Calculated properties

| Crystal | Symmetry | Method | Reciprocal of the direction-averaged inverse hole effective mass [m0] |
|---|---|---|---|
| Al3Ga3InP7 | R3m | LDA | 0.338 |